formula; case; functional; remark; energy relative to the polar Pca21 film [meV per formula unit]
Mg-doped polar orthorhombic ZrO2 (Pca2₁) with Mg on 3.12% of cation sites and charge-compensating vacancies on 1.56% of O sites; epitaxially strained to the (001) plane of the polar phase at -1% biaxial strain, in its own lowest-energy orientation, single Zr31MgO63 SQS; PBEsol; not checked against measurements; 0.0